compound & space group & system & theory & vacuum work function [eV] \\
\hline
PtCuAl & No. 164 & (11-20) face, 4.2 Å thick & rev-vdW-DF2 & 4.87 \\